Computed values

monoclinic TiTa₂C₂(110) slab (C2/c), 4.4 Å thin film / DFT-PBEsol / work function φ 3.4 eV
tetragonal Fe₂Al(100) slab (I4/mmm), 4.3 Å thin film / DFT (r2SCAN) / work function φ 3.9 eV